DFT results

Formula, System, Method, Remark, Result
*SiH2OCH(CH2N(CH3)2)(CH3) → *dmap + *SiH2 step on copper (111), dmap: 1-dimethylamino-2-propoxide, RPBE//rev-vdW-DF2, -, E_a from the adsorbed reactant 1.37 eV
hydrogen transfer from adsorbed CH3CHCH2 to the Si-terminated (10-11) surface of hexagonal MoSi2 to form adsorbed CH3CHCH, -, rev-vdW-DF2, this method missed its lab check, "E_a from the adsorbed reactant 0.73 eV; transition-state level on the energy profile, with the gas-phase reactant as zero -0.67 eV"